We ran DFT (LDA) on GaCuC4N4 [P-43m] and found that its static relative permittivity is 3.4.

We ran hybrid DFT (HSE06) on SbTlF6 [R-3] and found that its ΔE_f is -2.37 eV/atom.